Calculated properties

NbAgCu4 [F-43m] by r²SCAN => atomic volume 13 A^3/atom
AlBN2 [P-4m2] by DD-RSH-CAM => theoretical energy band gap 4.8 eV
Y5AsSb4 [I4/mmm] by MACE-MPA-0 (machine-learned potential) (remark: without LO-TO splitting) => top zone-centre optical mode 175 cm-1
Cs2OsZnC6N6 [Fm-3m] by HSE => atomic volume 19 A^3/atom
HfCrSi2C4 [P3m1] by GGA-PBEsol (remark: doubtful: the cell is unstable against strain in DFT) => second-order elastic constant C11 330.4 GPa, second-order elastic constant C12 117.2 GPa, second-order elastic constant C13 110.7 GPa, second-order elastic constant C33 351.8 GPa, second-order elastic constant C44 -31.26 GPa
LiTiPdIn [F-43m] by PET-OMAD-S (machine-learned potential) => softest optical mode frequency at q = 0 (negative if unstable) 168.0 cm-1, lattice thermal conductivity (κ_xx + κ_yy + κ_zz)/3 at 300 K 6.045 W/m-K, average lattice thermal conductivity of the isotopically pure crystal at 300 K 6.191 W/m-K
Ta4Cr3 [P6/mmm], +2.4% axial strain in the [0001] direction by r²SCAN (remark: without LO-TO splitting) => top zone-centre optical mode 307 cm-1
Mo4C [I41/amd] by LAK (remark: doubtful: it includes the strain energy of another functional's geometry) => ΔE_f 0.3 eV per atom
NbRh2Hg [I4/mmm] by HSE => Debye temperature from elastic constants 339.4 K
Cs2NaLuI6 [Fm-3m] by r²SCAN => atomic volume 45 A^3/atom
Fe2Zn2OTe3 [C222] by GGA-PBEsol => electronic DOS in a window of about ±0.4 eV centered on the Fermi energy 0.739 states/eV per atom, G_H 15.41 GPa, Hill Young's modulus E_H 42.44 GPa, largest local magnetic moment (spin contribution) 2.524 Bohr magnetons, ν (Hill average) 0.377, v_L (polycrystal) 3.517 km s⁻¹
La5Te [P4/mmm] by PET-OMat-S (machine-learned potential) => bulk modulus B 30 GPa